First-principles data

cubic Hf3N4, +2.4% strain applied along the [111] axis | HSE | effective mass of electrons: 0.39 m0
rhombohedral MgLa4Ag2Zn (space group R-3m, rhombohedral) | r²SCAN | V/N: 28.3 Å³ per atom